First-principles data

Calculations on orthorhombic hafnium vanadium chromium nitride HfVCr₂N₂ in Amm2, #38 (at the lattice parameters of HfVMo₂N₂) with r²SCAN (remark: doubtful) yield a magnetic moment of 0.6 μB per atom.